Computed values

## ZnF2 in Fm-3m, (210) surface
r2SCAN results
bond length of adsorbed CO: 1.119 angstrom

## AgFe2F7 in P-1, (10-1) surface
r2SCAN results
bond length of adsorbed CO: 1.123 angstrom